DFT results

Crystal, Space group, System, Functional, Result
Sc₂Se₂Te, -, "freestanding sheet, on the lattice of Ga2Se2Te", LDA, CBM depth below vacuum 5.0 eV
Si₃Ge₅, "Pmm2, orthorhombic", +0.75% biaxial strain in the (100) plane, GGA-PBEsol, E_strained − E_unstrained 1.310 meV atom⁻¹; mean biaxial stress (tension positive) 1.304 GPa
Cd₄Se₃Te, "Cm, monoclinic", -, PET-MAD-S 1.6 (machine-learned potential), mean atomic volume 30 Å3/atom
SiGeN₂O, "Cc, monoclinic", +1% uniaxial strain along [100], GGA-PBE, mean atomic volume 13 Å3/atom
ZrWSe₂Te₂, "P2/m, monoclinic", -, GGA-PBEsol, density of electronic states g(E) within roughly 0.2 eV on either side of the Fermi level 0.621 states/eV per atom; Voigt–Reuss–Hill shear modulus 25.05 GPa; polycrystalline Young's modulus (Hill) 60.58 GPa
rock-salt YBi, -, -, PBE+SOC, density of electronic states g(E) within roughly 0.2 eV on either side of the Fermi level 0.184 states/eV per atom; average Fermi velocity 6.881 10⁵ m/s
Ti₂PtCo, "P4/mmm, tetragonal", -, SCAN, calculated VBM–CBM gap 0.0 eV
TiSnSe₄, "P3m1, trigonal", -, r²SCAN+rVV10, mean atomic volume 25 Å3/atom
Th3P4-type Hf₃N₄, -, -, GGA-PBEsol, effective mass of electrons 0.34 m₀
CaAuAs, "P6₃/mmc, hexagonal", +1% biaxial strain in the (10-10) plane, vdW-DF-cx, mean atomic volume 23 Å3/atom
WMoS₄, -, "freestanding sheet, +1.5% uniaxial strain in its plane, at right angles to a shortest lattice vector, other dimensions held", GGA-PBE, WF 5.8 eV
La₂CoCuSb₄, "P-4m2, tetragonal", -, SCAN, density of electronic states g(E) within roughly 0.2 eV on either side of the Fermi level 0.375 states/eV per atom; degree of spin polarisation around EF -7.44 %; maximum spin magnetic moment on a single atom 1.750 Bohr magnetons